compound	symmetry	system	method	result
LiFeTe2	I-42d, No. 122	-	r2SCAN+rVV10	E_f -0.42 eV/atom
K2FeAuF6	Fm-3m, No. 225	gap: HSE06, wavelength: 589, thickness: 500	r2SCAN+U with independent particles and HSE06's gap, at long wavelengths	long-wavelength refractive index (IPA) 1.65; long-wavelength birefringence in the independent-particle approximation 0.008
CaNi4Cu	P-6m2, No. 187	-	r²SCAN	volume per atom 13.6 Å3/atom
Cs2Mn2PN	P4mm, No. 99	-	r²SCAN	total magnetic moment per atom 0.00 Bohr magnetons per atom